Compound & System & Theory & Remark & C_Q(¹⁷O) [MHz] & Asymmetry parameter η of the electric field gradient tensor \\
\hline
amorphous InGaZnO$_{4}$ with a low mass density of 5.24 g cm⁻³ & O atom (bonded to 3 In and 1 Ga; 3.19 Å from the defect) at an O vacancy (charge 0; the missing O was bonded to 1 In, 1 Ga and 1 Zn; nearest metals Zn at 1.6 Å, Ga at 1.8 Å, In at 2.5 Å, Zn at 2.6 Å and In at 3.1 Å) & DFT (r2SCAN) & such values missed their lab check; a learned potential made the glass & -3.90 & 0.36 \\